Simulation summary

[r2SCAN] orthorhombic CrLa2BaN4 in Cmcm, orthorhombic: Bader volume averaged over Ba sites = 25.8 Å^3, Bader volume averaged over La sites = 19.7 Å^3, Bader volume averaged over Cr sites = 9.3 Å^3, Bader volume averaged over N sites = 16.6 Å^3
[r2SCAN] chalcopyrite AlGaAs2: incompressibility K = 74.3 GPa
[r2SCAN] monoclinic TaMg2Na3O6 in C2/m, monoclinic: energy separation between the two highest valence bands = 0.00 eV
[r2SCAN] hexagonal Rh6LaGe3As in P-6m2, hexagonal: interband part of Im ε(ω) at a photon energy of 0.5 eV = 36, interband part of Im ε(ω) at a photon energy of 0.75 eV = 36, interband part of Im ε(ω) at a photon energy of 1 eV = 27, interband part of Im ε(ω) at a photon energy of 1.25 eV = 19, interband part of Im ε(ω) at a photon energy of 1.5 eV = 26, interband part of Im ε(ω) at a photon energy of 2 eV = 22
[r2SCAN] orthorhombic IrCoMn6 in Amm2, orthorhombic: net magnetic moment μ = 1.08 μB per atom
[r2SCAN] MgIr4Zn2Ga in P4/mmm: shear modulus = 103 GPa, Young modulus = 267 GPa, negative ratio of transverse to axial strain = 0.29, density = 14.9 g cm⁻³, incompressibility K = 214 GPa, universal anisotropy index (5G_V/G_R + K_V/K_R − 6) = 0.25
[r2SCAN] triclinic SnTi3Ca4Si4O20 in P-1, triclinic, 119Sn Mössbauer spectrum: Sn IS vs. CaSnO3 or SnO2 = -0.03 mm/s, ΔE_Q(Sn) = 1.17 mm/s, Sn-site V_zz = -14.1 ×10²¹ V/m², η_Q(Sn) = 0.10
[r2SCAN] Y2RuSi in P21/m: interband part of Im ε(ω) at a photon energy of 3 eV = 10, interband part of Im ε(ω) at a photon energy of 5 eV = 6.7